First-principles data

monolayer ZrSe2 on a polar monolayer of α-In2Se3-type In2S3, 1×1 on 1×1 cells, the polar layer strained to fit, the polar layer's dipole away from ZrSe2, which lies on its sixfold side | rev-vdW-DF2 with spin-orbit coupling (remark: not checked against measurements; rough, as the gap is nearly or fully closed) | valence band maximum at the Γ point with respect to the top-surface vacuum level: -5.600 eV | layer 1 contribution to the VBM (layers counted from the bottom): 0.00 % | layer 2 contribution to the VBM (layers counted from the bottom): 100 % | conduction band edge at Γ with respect to the vacuum level above the slab: -5.594 eV | wavefunction weight on layer 1 from the bottom at the conduction band edge E_c: 90 % | wavefunction weight on layer 2 from the bottom at the conduction band edge E_c: 10 %
isolated neutral Br–Hf diatomic system, lowest-energy electronic solution found, head-on encounter, energy as E_CM | scalar-relativistic MP2 (remark: not checked against measurements) | minimum internuclear distance at a collision energy of 300 eV: 0.913 Å | minimum internuclear distance at a collision energy of 1000 eV: 0.675 Å
an isolated pair of neutral Ne and Hf atoms, lowest electronic state found, positive if the Hf end is positive | scalar-relativistic r²SCAN | dipole moment with the atoms 1.2 Å apart: -1.94 D | dipole moment with the atoms 1.3 Å apart: -1.80 D | dipole moment with the atoms 1.4 Å apart: -1.77 D | dipole moment with the atoms 1.5 Å apart: -1.81 D | dipole moment with the atoms 1.6 Å apart: -1.89 D | dipole moment with the atoms 1.8 Å apart: -2.28 D
m-HfO2, C_O–S_O, charge -2, on the O site with 4 Hf at 2.14 to 2.25 Å and the O site with 3 Hf at 2.04 to 2.14 Å, atom: Hf with 1 C at 2.09 Å, 5 O at 2.12 to 2.27 Å and 1 S at 2.39 Å, 2.1 Å from the defect | PBEsol ΔSCF on r²SCAN geometries (remark: such values missed their lab check, which had only other elements; the frozen core may make Hf's shifts 10 to 20% too large) | Hf 4f core-level shift relative to the perfect crystal: -1.57 eV
gas-phase reaction WOF4(NMe3) → WOF4 + NMe3 | ωB97M-V//PBE0-D3(BJ) (remark: this method missed its lab check) | enthalpy of bond dissociation at 298 K: 112.7 kJ mol⁻¹ | reaction Gibbs energy, Δ_rG, at T = 298 K and p = 1 bar: 64 kJ mol⁻¹ | reaction Gibbs energy, Δ_rG, at T = 500 K and p = 1 bar: 31 kJ mol⁻¹ | reaction Gibbs energy, Δ_rG, at T = 700 K and p = 1 bar: -1 kJ mol⁻¹
one W atom on free-standing monolayer 1T-TiS2 with one S vacancy in the upper face | r²SCAN+rVV10 (remark: not checked against measurements; a lower path may be missing; a trap on the path costs more to leave; from below, a trap on the path costs more to leave; the highest hop lies on one face, not in the crossing) | E_b(top→bottom) through the sheet, referenced to the landing site: 0.82 eV | through-sheet diffusion barrier from below, starting at the landing site: 1.33 eV
α-cristobalite SiO2(101) with single silanols (one OH per surface Si) at 4.9 per nm², reaction O-SiMe3* + OH → O-SiMe2(CH2)* + H2O (hydrogen abstraction by a radical; following O-H* + SiMe3(NMe2) → O-SiMe3* + HNMe2; the grafted Si is bonded to one O of the surface), A = 1.63 nm² per surface cell | RPBE//r²SCAN+rVV10 (remark: not checked against measurements; no saddle was found) | overall energy barrier including desorption (largest rise from any state to a later one): 0.00 eV
atomic H adsorbed on Al-terminated θ-CuAl2(001) precovered with 21.9 Cu per nm², 1.46 nm² cell | optB88-vdW//rev-vdW-DF2 (remark: the same calculation in rev-vdW-DF2 missed its lab check on clean surfaces; the surface itself rearranges; the layer rearranges into a lower form than its reference; an adsorbed state may be short-lived; the layer is metastable) | formation energy w.r.t. H2 gas: 0.68 eV | change in E_ads with respect to the pristine surface (positive = less strongly bound): 0.82 eV